Computed values

With PBEsol ΔSCF on r2SCAN geometries, we obtain for Cl on Te's site next to a vacancy of Cd in zinc-blende CdTe (space group F-43m) (charge -1, atom: Te with 3 Cd at 2.77 to 2.79 Å, 2.5 Å from the defect) (remark: such values missed their lab check, which had only other elements) a Te 3d binding energy shift with respect to the pristine bulk of -0.67 eV.